Calculated properties

Calculations on MgCd2Zn3O6 in P31m, No. 157 with DFT-PBEsol yield a theoretical Eg of 0.62 eV.

Calculations on PbGe3Te12 in I4/mmm with SG4 yield a formation enthalpy of -0.03 eV atom⁻¹.